{"compound": "α-cristobalite SiO₂(101) surface with a single-silanol density of 4.9 nm⁻²", "system": "reaction O-Ru(EtCp)* + O3 → O-Ru(EtCpO3)* (oxidant's insertion; following O-H* + Ru(EtCp)(dmpd) → O-Ru(EtCp)* + Hdmpd; the grafted Ru is bonded to one O and one OH of the surface; dmpd = 2,4-dimethylpentadienyl), 1.63 nm² cell", "method": "r2SCAN+rVV10", "remark": "not checked against measurements; a spin crossing wasn't calculated; its electronic state is in doubt; one determinant describes ozone poorly", "ΔETS with reactants at infinite separation as reference [eV]": -0.51, "activation energy of the reverse reaction [eV]": 0.90}
{"compound": "β-gallia", "space_group": "C2/m", "system": "N atom occupying an O lattice site (NO), threefold (two tetrahedral Ga neighbors) O site, charge +1, N relaxed off the site, no free-carrier scattering, 1e20 defects/cm³, averaged over directions", "method": "PBEsol (partly with r2SCAN force constants) + T-matrix and Boltzmann transport", "remark": "the same calculation in r2SCAN missed its lab check on dopants that give free carriers; the defect's scattering is probably a little low; probably a little high, from the phonon mesh", "relative decrease in lattice thermal conductivity κL at 300 K [%]": 11, "additional thermal resistivity at 300 K [m K/kW]": 7.1}
{"compound": "Ru growth on Ru(0001) by thermal ALD with alternating pulses of Ru(acac)3 and CH₃CH₂OH", "system": "doses: 10 Pa for 2 s then 100 Pa for 10 s, with 5 s purges, acac: acetylacetonate", "method": "a mean-field microkinetic model on RPBE//rev-vdW-DF2 (worse than guessing on published processes)", "remark": "this model missed its lab check; the model has no sink for the precursor's carbon, so any that stays limits growth; no growth of Ru; that may be false, as this functional puts deposition too far uphill", "net growth per cycle (GPC) of Ru at 100 °C [atoms/nm²]": 0.00, "net growth per cycle (GPC) of Ru at 200 °C [atoms/nm²]": 0.00, "net growth per cycle (GPC) of Ru at 300 °C [atoms/nm²]": 0.00, "net growth per cycle (GPC) of Ru at 400 °C [atoms/nm²]": 0.00}
{"compound": "[VO₂(C₃H₄O₄)(H₂O)₃]+ in water", "system": "distorted octahedral, singlet, ligand bound by 1 carboxyl O, protonated at carboxyl O ×2; ligand, in any protonation state: malonate", "method": "ωB97M-V/SMD//B3LYP-D4 with no outer waters", "Wiberg index of the vanadium–carboxyl oxygen bond": 0.16, "smallest V–O(oxo) WBI": 1.93, "highest WBI among the V–oxo bonds": 1.94, "lowest V–OH2 Wiberg bond index": 0.19, "largest V–water Wiberg bond order": 0.35}
{"compound": "GaN (gallium(III) nitride)", "system": "Si atom occupying a Ga lattice site (SiGa), charge +1, C3v symmetry, local vibrational mode: the highest of 5, 2-fold degenerate", "method": "r2SCAN meta-GGA", "remark": "may lie within the host's longitudinal optical band", "mode kinetic energy fraction on the defect Si": 0.25, "proportion of the vibrational mode's kinetic energy carried by an N neighbour 1.78 Å away from the Si of the defect (greatest share of 3 such neighbours)": 0.22, "kinetic energy distribution (KED) fraction for the 2nd most contributing of 3 N atoms located 1.78 Å from the defect Si": 0.22, "kinetic energy distribution (KED) fraction for the 3rd most contributing of 3 N atoms located 1.78 Å from the defect Si": 0.09}
{"compound": "interfacial Al at coincident Cu(111)/Ti(0001)", "system": "one solute atom per 0.66 nm², matched at 4:3 surface cells, rotated by 30°, Ti strained by -0.6% and -0.6%", "method": "r2SCAN meta-GGA", "remark": "this method missed its lab check; an idealized interface, with no sites tried inside the Ti; the conductor would break within itself first", "Rice-Wang ΔW_sep per solute, solute retained on the cleaved Ti surface (< 0 embrittling) [eV]": 0.77, "segregation-induced change in ideal work of fracture per unit area, solute ending up on the Ti fracture surface [J m-2]": 0.19}
{"compound": "heavily chlorine-doped β-Ga₂O₃ (C2/m) with dopants occupying 5.56% of the oxygen sites (3.2×10²¹ atoms/cm³)", "system": "periodic array of neutral dopants, site beside 3 Ga (1 of them tetrahedral), at the undoped r2SCAN lattice, no spin-orbit coupling", "method": "HSE06 on r2SCAN geometries", "remark": "this method missed its lab check", "calculated energy gap change of the dopant-free host with an equal number of excess electrons in a homogeneous neutralizing background [eV]": -0.297, "optical gap widening in a charged cell of the undoped host with as many extra electrons and a uniform positive background [eV]": 1.768, "m*_opt (undoped host + jellium, same electron concentration) [m_0]": 0.539, "Drude plasma frequency of the pristine host with the same electron concentration and a uniform compensating background [eV]": 2.85}
{"compound": "Pca2_1 HfO₂ with 12.5 cat.% Y clustered on adjacent cation sites and compensating V_O on 3.12% of O sites", "system": "stress-free, Hf28Y4O62 cell, single domain, axis 1 the long one and 3 along the polarization as counted from fluorite", "method": "GGA-PBEsol", "remark": "not checked against measurements", "31 component of the piezoelectric strain tensor d [pm/V]": 3.8, "32 component of the piezoelectric strain tensor d [pm/V]": -4.7, "15 component of the piezoelectric strain tensor d [pm/V]": 5.0, "24 component of the piezoelectric strain tensor d [pm/V]": 12.2}
{"compound": "gas-phase reaction ZnH(SMe) → Zn + MeSH", "method": "PBE0-D3(BJ)", "remark": "not checked against measurements", "molar enthalpy of reaction, Δ_rH_m, at 298 K [kJ/mol]": 63.2, "ΔrS(298 K, 1 bar) [J/(mol K)]": 103}
{"compound": "two H trapped at one O vacancy in amorphous In–Zn–O with an In:Zn cation ratio of 2:1", "system": "mean over sites", "method": "DD-PBE0", "remark": "a learned potential made the glass; not checked against measurements; in r2SCAN it would probably ionise first at some sites", "lowest barrier for a single H hop between metal atoms, charge state 0 [eV]": 0.92}
{"compound": "gas-phase reaction HfCp2Cl2 + Si(OH)(NH2)3 → Hf(OSi(NH2)3)CpCl2 + CpH", "system": "second reactant: a molecular model of a silanol on nitride; surface modeled: silicon nitride", "method": "PW6B95-D3(BJ)//ωB97X-D3(BJ)", "remark": "not checked against measurements", "H(products) − H(reactants) at 298 K [kJ/mol]": -10.3}
{"compound": "amorphous Ta₂O₅ film surface with an areal OH density of 4.7/nm²", "system": "reaction O-H* + Hf(NMe2)4 → O-Hf(NMe2)3* + HNMe2 (Hf(NMe2)4 = tetrakis(dimethylamido)hafnium) at a full inhibitor layer of aniline (bound by aniline + OH* → C6H6N* + H2O; 3.9 per nm²), less one molecule per cell,, 1.27 nm² cell", "method": "r2SCAN+rVV10", "remark": "not checked against measurements; one patch of a glass that a learned potential made; the slab has a lower form", "final-state energy with products adsorbed, relative to reactants at infinite separation [eV]": -1.88, "overall reaction energy, separated reactants to separated products [eV]": -1.37}